RhY₄Se₃ (space group Cmcm), (1 1 0) face
functional: r²SCAN
surface energy: 0.68 J/m²

BeZn₃Te₄ (space group R3m)
functional: r2SCAN+rVV10
formation energy: -0.49 eV per atom

PtNaAsS₂ (space group Pca2₁), against: InP
functional: G0W0 from r2SCAN
calculated band gap by G0W0: 2.38 eV

Be₂SeS (space group P6₃mc)
functional: HSEsol
calculated band gap: 3.76 eV

BePdNi (space group P4/nmm), (0 0 1) face
functional: r2SCAN+rVV10
work function: 4.68 eV

B₇O₂N₅F₂ (space group P2₁)
functional: r2SCAN+rVV10
calculated band gap: 5.34 eV

PtY₂Si₆ (space group Cmce), (0 1 0) face
functional: r²SCAN
work function: 4.23 eV

Pt₃Hf (space group R-3m)
functional: r²SCAN
formation energy: -1.16 eV per atom
lab value: Pt3Hf (P63/mmc): formation enthalpy = -513 kJ/mol, or -1.33 eV/atom (298 K)

SrRb₃IO₆ (space group R3)
functional: r²SCAN
shear modulus: 23 GPa
Young's modulus: 60 GPa

Al₃Zn₂Hg (space group P6₃/mmc)
functional: r²SCAN
formation energy: 0.10 eV per atom

Rh₄Sc₂SrBa (space group P4/mmm)
functional: r²SCAN
density: 7.53 g/cm³
energy above competing phases: 159 meV/atom
cohesive energy: 4.71 eV/atom
states at Fermi level: 0.45 per eV per atom

Bi₆SeO₁₂ (space group R-3), Pb_Bi
functional: the study of a defect (r2SCAN, along one configuration coordinate)
defect's Huang-Rhys factor: 17.3
room-temperature width of the acceptor's emission band: 0.55 eV

SnKP (space group P6₃mc), (10-10) face
functional: r²SCAN
surface energy: 0.58 J/m²

Sn₅MgCa₄F₃₀ (space group P-1)
functional: rev-vdW-DF2
density: 3.62 g/cm³
energy above competing phases: 5 meV/atom

Ga₂ZnGeP₄ (space group I-42m), (1 0 2) face, slab: large
functional: the study of adsorption in HSE06+D4 (starting from r2SCAN's structures)
adsorption energy of H by HSE06+D4: -0.43 eV

Ni₂MgNd₂ (space group P4/mbm)
functional: r²SCAN
remark: 4f moments left out
net magnetic moment: 0.00 μB per atom